HSE gives the point defect P_{As} in VAg2AsO6 in P-1 (1 in every 4 substituted) (remark: doubtful: it includes the strain energy of another functional's geometry) a substitution energy of -3.91 eV. HSE gives Ta substituting for Bi in MgBi2O6 in P42/mnm (1 in 8) (remark: doubtful: it includes the strain energy of another functional's geometry) a substitution energy of -7.67 eV.